First-principles data

Calculations on a neutral vacant Y site (next to 3 As and 3 Bi) in Y6As2SbBi3 (P-1) (36-atom cell, μi = μi(pure element)) with r2SCAN+D3(BJ) yield a defect formation energy of 5.09 eV.
With mBEEF, we obtain for a neutral I interstitial in SrI4 (P-1) (30-atom cell, I-rich) (remark: doubtful: it includes the strain energy of another functional's geometry) a defect formation energy of 1.11 eV.